Calculated properties

the reaction CCCHCHO* → CHCHCC* + O* on Cu(111) was studied in rev-vdW-DF2 (remark: this method missed its lab check), where its activation energy from the adsorbed reactant equals 1.76 eV.
Within optB88-vdW//rev-vdW-DF2, the reaction C2H2* → 2 CH* on Ni/Si-terminated NiSi(010) (axes b < a < c) (remark: the same calculation in rev-vdW-DF2 missed its lab check; the barrier may be too low, as DFT didn't follow the whole path) is found to have an activation energy from the adsorbed reactant of 1.16 eV and an ETS − E(gas-phase reactant) of -1.53 eV.
Within rev-vdW-DF2, the reaction CH2C(CH2)NH2* → CH2C(CH2)NH* + H* on Si-terminated NiSi2(111) (remark: this method missed its lab check) is found to have an activation energy from the adsorbed reactant of 0.79 eV.
Within optB88-vdW//rev-vdW-DF2, CH3CHCH* dissociation to CH3CCH* + H* at the (111) surface of rhodium (remark: the same calculation in rev-vdW-DF2 missed its lab check) is found to have an activation energy from the adsorbed reactant of 0.28 eV.
the reaction Si3H8* → SiH3SiH2* + SiH3* on Mo/Si-terminated tetragonal MoSi2(110) was studied in rev-vdW-DF2 (remark: this method missed its lab check; an adsorbate has partly split; it probably has a faster way to split), where its activation energy from the adsorbed reactant equals 0.09 eV.
the reaction Ir(EtCp)(cod)* → Ir(cyclo[CH2CH2CHCHCH2CHCHCH])(EtCp)* + H* on Al/Ir-terminated IrAl(110) precovered with 4.5 Al per nm² (1.79 nm² cell, cod: 1,5-cyclooctadiene) was studied in rev-vdW-DF2 (remark: this method missed its lab check on clean surfaces' barriers), where its activation energy from the adsorbed reactant equals 0.88 eV and its ETS − E(gas-phase reactant) equals -1.92 eV.
Within optB88-vdW//rev-vdW-DF2, Rh(CO)2* dissociation into Rh(CO)* and CO* on the Al/Rh-terminated RhAl(110) surface (remark: the same calculation in rev-vdW-DF2 missed its lab check) is found to have an activation energy from the adsorbed reactant of 0.63 eV.
Within optB88-vdW//rev-vdW-DF2, CHCF2* dissociation to CCF2* + H* at the (111) surface of iridium (remark: the same calculation in rev-vdW-DF2 missed its lab check) is found to have an activation energy from the adsorbed reactant of 0.53 eV.
the reaction SiCl2SiCl3* → SiCl3* + SiCl2* on Si-terminated C54-TiSi2(111) was studied in r2SCAN+rVV10//rev-vdW-DF2 (remark: the same calculation in rev-vdW-DF2 missed its lab check), where its activation energy from the adsorbed reactant equals 0.58 eV.
Within RPBE//rev-vdW-DF2, the elementary step CHNH2* + * → CNH2* + H* on CoSi2(111) with Si termination is found to have an activation energy from the adsorbed reactant of 0.84 eV.
the elementary step Ta(CH3O)3N* → Ta(CH3O)3* + N* over the nitrogen-terminated (10-11) facet of ε-phase TaN was studied in optB88-vdW//rev-vdW-DF2 (remark: the same calculation in rev-vdW-DF2 missed its lab check; the saddle is mainly another motion than the bond's breaking), where its activation energy from the adsorbed reactant equals 1.89 eV.
splitting of chemisorbed H2O into adsorbed OH and a hydrogen adatom on Si-terminated WSi2(112) with the tetragonal structure was studied in rev-vdW-DF2 (remark: this method missed its lab check), where its activation energy from the adsorbed reactant equals 0.38 eV and its ETS − E(gas-phase reactant) equals -0.06 eV.
Within rev-vdW-DF2, CH3C(CH)N* dissociation to CH2C(CH)N* + H* at the (111) surface of molybdenum (remark: this method missed its lab check) is found to have an activation energy from the adsorbed reactant of 0.96 eV.
the reaction Ti(N(CH3)2)2(Cp)* → Ti(N(CH3)2)(Cp)* + N(CH3)2* on Si-terminated TiSi(210) (axes b < c < a) was studied in optB88-vdW//rev-vdW-DF2 (remark: the same calculation in rev-vdW-DF2 missed its lab check), where its activation energy from the adsorbed reactant equals 0.37 eV.
Within optB88-vdW//rev-vdW-DF2, the reaction Al(CH3CH(CH2)CH3)3I* → Al(CH3CH(CH2)CH3)2I* + CH3CH(CH2)CH3* on Al-terminated θ-CuAl2(001) (remark: the same calculation in rev-vdW-DF2 missed its lab check; only an estimate, as no saddle converged) is found to have an activation energy from the adsorbed reactant of 0.32 eV.
the dissociation of MoO(HCl)(NH2)Cl2* into MoO(NH2)Cl2* and HCl* on Mo/N-terminated β-Mo2N(001) was studied in RPBE//rev-vdW-DF2 (remark: the saddle is mainly another motion than the bond's breaking), where its activation energy from the adsorbed reactant equals 0.45 eV.
Within RPBE//rev-vdW-DF2, the reaction Ru(cyclo[C(C(CH3)2)CHCHC(CH3)CHCH])(tmm)* → Ru(tmm)* + cyclo[C(C(CH3)2)CHCHC(CH3)CHCH]* on Ru(0001) (tmm: trimethylenemethane) is found to have an activation energy from the adsorbed reactant of 1.05 eV.
the dissociation of adsorbed COH into adsorbed CO and H on the Co/Si-terminated CoSi(100) surface was studied in r2SCAN+rVV10//rev-vdW-DF2 (remark: the same calculation in rev-vdW-DF2 missed its lab check; the saddle has no imaginary mode on a rigid slab; the saddle is mainly another motion than the bond's breaking; the slab's lower magnetic state isn't used), where its activation energy from the adsorbed reactant equals 0.23 eV.
the reaction Al(EtCp)Cl2* → Al(EtCp)Cl* + Cl* on Al/Co-terminated CoAl(110) was studied in r2SCAN+rVV10//rev-vdW-DF2 (remark: the same calculation in rev-vdW-DF2 missed its lab check; the slab's lower magnetic state isn't used), where its activation energy from the adsorbed reactant equals 0.09 eV and its ETS − E(gas-phase reactant) equals -3.58 eV.
the reaction CH3O* → HCHO* + H* on W(110) was studied in rev-vdW-DF2 (remark: this method missed its lab check), where its activation energy from the adsorbed reactant equals 0.85 eV.
Within optB88-vdW//rev-vdW-DF2, the reaction SiH2I(a) → SiHI(a) + H(a) on RhSi(011) in the MnP structure with Si termination (axes b < a < c) (remark: the same calculation in rev-vdW-DF2 missed its lab check) is found to have an activation energy from the adsorbed reactant of 0.42 eV.
Within rev-vdW-DF2, the reaction MoO(OH)Br2* → MoOBr2* + OH* on Si-terminated Mo3Si(110) (remark: this method missed its lab check) is found to have an activation energy from the adsorbed reactant of 0.34 eV.
the reaction CH3CHCH3* → CH3CCH3* + H* on Al-terminated Al3Ti(110) was studied in RPBE//rev-vdW-DF2, where its activation energy from the adsorbed reactant equals 1.76 eV.
Within rev-vdW-DF2, SiClI3(ads) → SiI3(ads) + Cl(ads) on Ni-terminated δ-Ni2Si(100) (axes b < a < c) (remark: this method missed its lab check; DFT didn't follow the whole path) is found to have an activation energy from the adsorbed reactant of 0.12 eV and an ETS − E(gas-phase reactant) of -1.78 eV.
the reaction CO2* → CO* + O* on Si-terminated NbSi2(10-12) was studied in RPBE//rev-vdW-DF2 (remark: the surface itself rearranges; the reactant is unbound in this method, so this means little), where its activation energy from the adsorbed reactant equals 0.32 eV.
SiFCH3* → CH3* + SiF* on Si-terminated TaSi2(10-12) was studied in RPBE//rev-vdW-DF2 (remark: the barrier may be too low, as DFT didn't follow the whole path), where its activation energy from the adsorbed reactant equals 1.16 eV.
the elementary step Al(N(CH3)2)2Cl* → Al(N(CH3)2)2* + Cl* over the Al-terminated (110) surface of γ-TiAl was studied in optB88-vdW//rev-vdW-DF2 (remark: the same calculation in rev-vdW-DF2 missed its lab check), where its activation energy from the adsorbed reactant equals 0.43 eV and its ETS − E(gas-phase reactant) equals -2.45 eV.